First-principles data

r2SCAN run on Ti2CuSi2 [C2/m], (20-1) surface finished: surface energy σ = 1.9 J/m^2
PBEsol run on Sc₅Hf₃N₈ (scandium hafnium nitride) [No. 166], (011̄2) face finished: surface energy σ = 1.6 J/m^2
r2SCAN run on intermetallic VCr [No. 221], (2 2 1) face finished: surface energy σ = 2.8 J/m^2
r2SCAN run on CrAs (chromium arsenide) [No. 194], (202̄1) face finished: surface energy σ = 1.5 J/m^2
r2SCAN+rVV10 run on luzonite Ga₃AlAs₄ [No. 215], (1 1 0) face finished: surface energy σ = 0.9 J/m^2
r2SCAN run on LiHf₇N₈ (lithium hafnium nitride) [No. 225], (1 0 0) face finished: surface energy σ = 1.6 J/m^2
r2SCAN+rVV10 run on CaPbTe₂ (calcium lead telluride) [No. 166], (101̄7) face finished: surface energy σ = 0.5 J/m^2
r2SCAN run on Pb₂HfZrO₆ (lead hafnium zirconium oxide) [No. 146], (011̄2) face, different surface termination (remark: may be polar) finished: surface energy σ = 1.1 J/m^2
r2SCAN run on Nd3Ni3Bi4 [I-43d], (100) surface, no spin finished: surface energy σ = 1.0 J/m^2
r2SCAN run on Hf2Al [I4/mcm], (312) surface finished: surface energy σ = 2.0 J/m^2
RPBE run on L12 Pd₃Au, (1 0 0) face finished: surface energy σ = 1.2 J/m^2
r2SCAN run on SrGaP (strontium gallium phosphide) [No. 62], (0 1 1) face finished: surface energy σ = 0.8 J/m^2
r2SCAN run on intermetallic Th₂Al [No. 140], (3 3 2) face finished: surface energy σ = 1.3 J/m^2
r2SCAN+rVV10 run on Ag2CdGeTe2S2 [C2], (201) surface finished: surface energy σ = 0.5 J/m^2
r2SCAN run on Cd7Al8SnSb8Te8 [P1], (110) surface finished: surface energy σ = 0.4 J/m^2
PBEsol run on Hf₂GeN [No. 194], (101̄1) face finished: surface energy σ = 1.7 J/m^2
r2SCAN run on quadruple perovskite SmCu3Mn4O12 [Im-3], (310) surface finished: surface energy σ = 1.6 J/m^2
r2SCAN run on Cu₂HgSiTe₃Se [No. 8], (1 1 1̄) face finished: surface energy σ = 0.3 J/m^2
r2SCAN run on HfTi₅N₆ (hafnium titanium nitride) [No. 12], (1 0 1̄) face finished: surface energy σ = 1.5 J/m^2
r2SCAN run on intermetallic Fe₆CoAl [No. 166], (112̄0) face finished: surface energy σ = 2.4 J/m^2
r2SCAN run on intermetallic TiRe [No. 221], (2 2 1) face finished: surface energy σ = 3.1 J/m^2
RPBE run on Mo₃Te₄ (molybdenum telluride) [No. 148], (011̄2) face finished: surface energy σ = 0.2 J/m^2
r2SCAN run on intermetallic Ir₅ZnGa₄ [No. 123], (0 0 1) face finished: surface energy σ = 1.7 J/m^2
r2SCAN+rVV10 run on Sc₂Sn₂O₇ (scandium tin oxide) [No. 11], (1 2 3̄) face (remark: perhaps lowered by a distortion) finished: surface energy σ = 0.9 J/m^2